Computed values

Q: What does LAK on r²SCAN geometries give for an O atom (bonded to 1 In, 1 Ga and 2 Zn at 1.82 to 2.17 Å) in amorphous indium gallium zinc oxide with an atomic ratio of In:Ga:Zn = 1:2:1 (defect-free, quenched sample 6) (remark: such values missed their lab check; a learned potential made the glass)?
A: The C_Q(¹⁷O) is 2.32 MHz.

Task: estimate the rev-vdW-DF2 result for an ordered monolayer of the thiol C6H5F9S (R-SH → RS* + ½ H2, R = 1H,1H,2H,2H-perfluorohexyl) on bare Ir(111) surface (3.14 molecules per nm², 2 per cell) (remark: this kind of calculation missed its lab check; such tilts were far too large).
Answer: mean polar angle of the tail axes w.r.t. the surface normal 44.5 °

Task: estimate the r²SCAN ΔSCF on r²SCAN+rVV10 geometries result for a surface Zn atom (bonded to 2 O and F, and to F of the adsorbate; 2.7 Å below the adsorbate-free surface's top heavy atom) beside reacted WF6 (split into F5W (on O and Zn) and F (on Zn)) on fluorinated wurtzite ZnO(10-10) (F coverage 11.9 nm⁻²) (coverage 0.75 per nm²) (remark: its lab check passed, but had no case like this; the surface is metastable, as it has a lower form; its calibration, in a metal, may not carry over; other products may be lower).
Answer: Zn 2p3/2 core-level binding energy (CLBE, from the surface's pre-adsorption vacuum level, aligned to one measured peak) 1028.64 eV

Task: estimate the r²SCAN+rVV10 result for monoclinic (P21/c) HfO2 with N on 3.12% of the anion sites and H on 3.12% of the anion sites (stress-free, Hf32O60N2H2 cell) (remark: not checked against measurements).
Answer: orientationally averaged ε∞ 4.68